crystal & symmetry & functional & remark & result \\
\hline
Li2PrGe2 & I4/mmm & r2SCAN & 4f moments left out & net spin moment 0.0 Bohr magnetons per atom \\
GaAl3Te6 & P-1 & r2SCAN & - & mean atomic volume 35 A^3/atom \\